Within DFT (r2SCAN), Mg4Bi2AsPO12 (#38) (remark: doubtful: the cell and its end members may not have kept one structure) is found to have an energy of mixing ΔE_mix (reference states: Mg2BiPO6 and Mg2BiAsO6, both in space group Cmcm) of 3.201 meV/atom.